Simulation summary

Within transition-state theory on rev-vdW-DF2//r2SCAN+rVV10, MoCl5 adsorbed on a full inhibitor layer of ethanethiol (bound by EtSH + OH* → C2H5S* + H2O; 4.5 per nm²), less one molecule per cell, on amorphous Al2O3 with 7.2 OH/nm² (1.11 nm² surface unit cell, gas-phase pressure of 10 Pa) (remark: not checked against measurements; one patch of a glass that a learned potential made; the slab has a lower form; with estimated vibrations) is found to have a log10 of the equilibrium fractional coverage by the intact molecule at 400 °C, ignoring reactions of -5.0.

Within r2SCAN-D4//ωB97X-D3(BJ), the gas-phase protolysis Co(tmeda)Cl2 + HI → Co(tmeda)ClI + HCl (tmeda: tetramethylethylenediamine) (remark: the same calculation in ωB97M-V missed its lab check on transition metals' reaction enthalpies) is found to have a ΔH_rxn at 298 K of -14.7 kJ/mol.

Zn at an Co lattice site, (0001)⟨11-20⟩ edge dislocation, in Co (P6_3/mmc) (1/3⟨11-20⟩(0001) slip system, line direction ξ = ⟨1-100⟩, 1 defect per 8.7 Å of line length) was studied in r2SCAN on RPBE geometries (remark: this method missed its lab check in other metals; this method wrongly puts fcc cobalt below hcp), where its binding energy to the dislocation (positive = attractive) equals 0.05 eV.

The reaction [C4H9S]* + SiH2(NEt2)2 → NEt2* + [C4H9S]SiH2(NEt2) (SiH2(NEt2)2 = bis(diethylamino)silane) at a full inhibitor layer of butanethiol (bound by BuSH → C4H9S* + ½ H2; 5.9 per nm²) on clean Mo(110) (1.54 nm² surface unit cell, gas-phase pressure of 10 Pa) was studied in transition-state theory on optB88-vdW//r2SCAN+rVV10 (remark: not checked against measurements; a structure isn't fully relaxed; from a constrained structure, not a true saddle; with estimated vibrations), where its log10 of the forward rate constant from the adsorbed state (s⁻¹) at 250 °C equals -59.2.